First-principles data

At the PET-MAD-S 1.6 (machine-learned potential) level, Ta3Ga2N (P4_132) shows a shear modulus (Hill average) of 117.0 GPa, a Young's modulus (Hill average) of 291.5 GPa, an elastic constant C11 of 316.9 GPa, an elastic constant C12 of 128.6 GPa, an elastic constant C44 of 135.2 GPa and a Poisson's ratio (Hill average) of 0.246.
At the r²SCAN level, a (100)-oriented surface of ZrPt7Ge2 (I4/mmm) (slab thickness = 8.0 Å) shows a density of states within about 0.2 eV of the Fermi level of 0.425 states/eV per atom.